[MACE-MPA-0 (machine-learned potential)] YZrZn6 (P-6m2): energy of formation = -0.3 eV/atom